Calculated properties

cubic intermetallic Er$_3$Ni$_6$Al$_2$ (Im$\bar{3}$m) by GGA-PBE => heat of formation -0.59 eV/atom
NbTe2 (P63/mmc) by LDA (VWN) => DOS within ~0.2 eV of E$_F$ 0.823 states/eV per atom
tetragonal I1 Mg1 Sc1 Se2 (I$\bar{4}$m2) by GGA-PBEsol => calculated VBM–CBM gap 1.71 eV
orthorhombic ordered InP$_{0.5}$As$_{0.5}$ (Pmn2$_1$) by HSE06 hybrid DFT => calculated minimum direct band gap 0.871 eV
monoclinic Co1 Ge1 Ir1 Si1 (P2$_1$), under uniaxial strain of +1.5% in the [100] direction, other dimensions fixed by GGA-PBE (remark: doubtful) => DOS within ~0.2 eV of E$_F$ 0.274 states/eV per atom
monoclinic ordered Ga$_{1.5}$Al$_{0.5}$O$_3$ (Cm) by RPBE => cell volume per atom 11.0 A^3/atom
orthorhombic Al1 B1 Ga1 N3 (C222$_1$) by MACE-MPA-0 (machine-learned potential) => Hill-averaged shear modulus G$_H$ 129.0 GPa, modulus of elasticity (Hill average) 320.2 GPa, ν$_{VRH}$ 0.241, empirically predicted hardness H$_V$ 19.48 GPa, polycrystalline P-wave velocity 9.128 km/s, aggregate shear-wave velocity V$_S$ 5.329 km/s
rhombohedral ordered Ge$_{1.5}$Si$_{1.5}$N$_4$ (R3) by GGA-PBE => Debye temperature from elastic constants 774.3 K